Computed values

We ran PBEsol on LiSr3CeMgCd4As7 in No. 160 and found that its calculated minimum direct band gap is 0.37 eV.
When Mg2GeS3 in No. 11 is calculated with HSE06+D3, the calculated minimum direct band gap is 0.77 eV, the ρ is 3.44 g cm⁻³ and the E_hull (compound itself excluded from the hull) is 68 meV/atom.
When SrIn2As2 in No. 194 is calculated with HSE06+D3, the calculated minimum direct band gap is 0.47 eV, the ρ is 5.74 g cm⁻³ and the E_hull (compound itself excluded from the hull) is -48 meV/atom.
We ran HSE06+D3 on K2HgTiO4 in No. 62 and found that its calculated minimum direct band gap is 4.13 eV, its calculated E_gap with SO coupling is 3.78 eV, its ρ is 4.93 g cm⁻³ and its E_hull (compound itself excluded from the hull) is 136 meV/atom.